Compound, Case, Functional, Remark, Result
Σ61 (954)[-111] symmetric tilt grain boundary in bcc Ta, -, r2SCAN, this method missed its lab check; may depend on the cell's size, GBE 0.803 J m-2; V_xs/A 0.05 angstrom
asymmetric 35.4° grain boundary (1 -4 1)/(-11 -4 5) (Σ27) in bcc Mo, -, RPBE, not checked against measurements, GBE 1.95 J m-2
Σ57 (227)[1-10] symmetric tilt grain boundary in CsCl-type NiAl, -, PBEsol, not checked against measurements, grain boundary formation energy 1.168 J m-2
Σ19 (331)[1-10] symmetric tilt grain boundary in fluorite NiSi2, -, RPBE, not checked against measurements, grain boundary formation energy 0.537 J m-2
Σ3 (110) twist grain boundary in diamond-cubic Si, -, HSE06, not checked against measurements, grain boundary formation energy 0.718 J m-2
(11-24)[1-100] symmetric tilt GB in hcp Zr, -, r2SCAN, this method missed its lab check; a lower structure may exist; may depend on the cell's size, GBE 0.494 J m-2; V_xs/A 0.17 angstrom
Σ21 coincidence site lattice (4-21)[11-2] symmetric tilt boundary in face-centred cubic Ag, -, PBEsol, the same calculation in r2SCAN missed its lab check, grain boundary formation energy 0.601 J m-2
(401) twin domain boundary in β-Ga2O3, -, PBEsol, not checked against measurements, grain boundary formation energy 0.939 J m-2
the Σ11 (113)[1-10] symmetric tilt grain boundary in CsCl-type IrAl, -, PBEsol, not checked against measurements, grain boundary formation energy 1.403 J m-2
Σ = 11 (554)/(-1-18) asymmetrical tilt boundary about the [1-10] axis in f.c.c. copper, -, PBEsol, the same calculation in r2SCAN missed its lab check; may depend on the cell's size, grain boundary formation energy 0.696 J m-2
bcc iron Σ17(334)[1-10] symmetrical tilt grain boundary, -, r2SCAN, this method missed its lab check; r2SCAN probably overstates its magnetism, grain boundary formation energy 1.325 J m-2; boundary excess volume V_xs per unit area 0.22 angstrom
Σ3 (111)[1-10] symmetric tilt grain boundary in rock-salt MgO, -, HSE06, not checked against measurements, grain boundary formation energy 0.685 J m-2
Σ99(557)[1-10] symmetric tilt GB in fcc Ir, -, PBEsol, the same calculation in r2SCAN missed its lab check; a lower structure may exist, grain boundary formation energy 1.604 J m-2
Σ31 (651)[-111] symmetric tilt grain boundary in fcc Rh, -, r2SCAN, this method missed its lab check, GBE 1.428 J m-2; V_xs/A 0.28 angstrom
asymmetric 48.9° grain boundary (1 -4 0)/(-10 -2 7) (Σ51) in L12 Al3Li, -, RPBE, not checked against measurements, GBE 0.53 J m-2
(30-32)[1-210] symmetric tilt GB in hcp Re, -, r2SCAN, this method missed its lab check, GBE 1.307 J m-2; V_xs/A 0.15 angstrom
the (10-11)[1-210] symmetric tilt grain boundary in hcp Ti, -, r2SCAN, this method missed its lab check, GBE 0.133 J m-2; V_xs/A 0.09 angstrom
Σ13 (320)[001] symmetric tilt grain boundary in fluorite CoSi2, -, PBEsol, not checked against measurements; may include another fault beside the boundary; a lower structure may exist; may depend on the cell's size, grain boundary formation energy 0.995 J m-2
the Σ11 (332)[1-10] symmetric tilt grain boundary in fcc Al, -, r2SCAN, this method missed its lab check, GBE 0.542 J m-2; V_xs/A 0.36 angstrom
asymmetric GB with boundary planes (-7 1 5) and (0 1 -2) and misorientation angle 77° in C54-structured TiSi2, with a the shortest axis and c the longest, PBEsol, not checked against measurements, GBE 1.67 J m-2
Σ3 (77-5)/(-1 -1 11)[1-10] asymmetric tilt grain boundary in rock-salt TiN, -, r2SCAN, not checked against measurements, GBE 2.471 J m-2; V_xs/A 0.62 angstrom
asymmetric 68° grain boundary (6 1 -13)/(-6 5 -7) in D022 Al3Ti, -, PBEsol, not checked against measurements, GBE 1.37 J m-2
the asymmetric 32° grain boundary (-3 -2 3)/(-1 -3 8) in θ-CuAl2, -, r2SCAN, not checked against measurements; sensitive to the k-points, GBE 0.46 J m-2
(33-64)[1-100] symmetric tilt GB in hcp Ru, -, r2SCAN, this method missed its lab check; a lower structure may exist; may depend on the cell's size, GBE 2.14 J m-2; V_xs/A 0.24 angstrom
the (10-15)[1-210] symmetric tilt grain boundary in hcp Os, -, PBEsol, the same calculation in r2SCAN missed its lab check, grain boundary formation energy 2.365 J m-2
the asymmetric 48.9° grain boundary (1 -4 0)/(-10 -2 7) (Σ51) in fluorite AuAl2, -, RPBE, not checked against measurements, GBE 0.87 J m-2
the Σ7 (321)[-111] symmetric tilt grain boundary in bcc Nb, -, PBEsol, the same calculation in r2SCAN missed its lab check, grain boundary formation energy 1.081 J m-2
Σ3 (22-1)/(001) asymmetric tilt boundary with a [1-10] tilt axis in diamond-structured C, -, r2SCAN, not checked against measurements; a lower structure may exist, grain boundary formation energy 3.608 J m-2; boundary excess volume V_xs per unit area 0.16 angstrom
(221) twin boundary in NiSi of MnP structure type, -, RPBE, not checked against measurements; a lower structure may exist, grain boundary formation energy 0.964 J m-2
Σ13 symmetric tilt grain boundary with boundary plane (431) and tilt axis [-111] in CsCl-type RhAl, -, PBEsol, not checked against measurements, grain boundary formation energy 1.482 J m-2
asymmetric 48.6° grain boundary (2 -5 0)/(-14 -1 8) (Σ87) in L12 Al3Sc, -, r2SCAN, not checked against measurements, GBE 1.21 J m-2
Σ21 coincidence site lattice (4-21)[11-2] symmetric tilt boundary in face-centred cubic Au, -, PBEsol, the same calculation in r2SCAN missed its lab check, grain boundary formation energy 0.516 J m-2